compound  system  method  remark  quadrupole coupling C_Q of ⁶⁷Zn [MHz]
low-density amorphous structure of InGaZnO4 at 5.53 grams per cubic centimetre  Zn atom (bonded to 3 O; to 4 O without the defect; 2.55 Å from the defect) at interstitial H (charge -1; as a hydroxyl; nearest metals Ga at 2.3 Å, Zn at 2.6 Å, In at 2.8 Å, In at 2.8 Å and Zn at 2.9 Å)  HSE06 on r2SCAN geometries  such values missed their lab check; a learned potential made the glass; it may ionize in a larger cell; metals trap two of the electrons, and in HSE06 such forms are almost never as stable as charge +1; includes a lasting rearrangement of the glass; the sign means little, as η is near 1  -45.9